Calculated properties

formula, space group, case, theory, remark, result
C7 Nb1 Zr6, "R-3m, rhombohedral", "neutral vacancy on the Zr sublattice (V_{Zr}) (site 2 of 3), supercell of 42 atoms", HSE06, doubtful: the cell's symmetry or starting geometry may have kept it from a lower structure, density of states within about 0.4 eV of the Fermi level 0.163 states/eV per atom
In2 Pd1 Zr1(001) surface, "Cmcm, orthorhombic", film 13.9 angstroms in thickness, HSE06, -, calculated band gap 0.00 eV
Al1 Co8 Nb1 Ti2, "Fmmm, orthorhombic", -, r2SCAN, -, energy of mixing from Ti3Co8Al and Nb3Co8Al in the Pmmm structure 54.06 meV/atom
Ca2IrAgC, P4/mmm, "neutral Xe interstitial, 30-atom cell", HSEsol, -, density of states within about 0.4 eV of the Fermi level 0.266 states/eV per atom
N3 Sc2 Y1, "P21/m, monoclinic", -, HSE06, -, formation energy -1.96 eV per atom
Ga1 Ir2 Ti8(110) surface, "C2/m, monoclinic", film 8.2 angstroms in thickness, HISS, doubtful: it includes the strain energy of another functional's geometry, surface energy 2.21 J/m²
Au1 V8(110) surface, "I4/mmm, tetragonal", film 18.8 angstroms in thickness, vdW-DF3-opt1, -, work function 4.81 eV
Co1 Mn1 Ni2 Pt2(001) surface, "P2/m, monoclinic", film 6.3 angstroms in thickness, PBEsol+DMFT, -, largest lasting moment of a d shell in the paramagnet 3.887 μB; largest instantaneous moment of a d shell 3.993 μB